Computed values

When the reaction OH* + N2H4 → NHNH2* + H2O (surface group's replacement) on hydroxylated α-Al2O3(0001), with 15.3 bridging OH per nm² (1.37 nm² cell) is calculated with rev-vdW-DF2//r²SCAN+rVV10 (remark: not checked against measurements; a higher saddle may lie on the way; the path ends above the lowest product, and the step's own rise may be far lower; the product isn't quite the equation's), the overall energy barrier including desorption (largest rise from any state to a subsequent one) is 3.34 eV. We ran ωB97M-V//r²SCAN+rVV10 on the etch step CH3F(g) → CH3 (on 1 O) + F (on 1 Ti), with the surface's Ti-O parted (CH3F breaking its C-F bond) on pristine (001) facet of anatase TiO2 (1.28 nm² cell) (remark: not checked against measurements; a higher saddle may lie on the way; the saddle covers only a later part of the step; the surface is metastable, as it has a lower form) and found that its barrier height measured from the adsorbed state is 1.43 eV and its ETS relative to the separated reactants is 0.67 eV.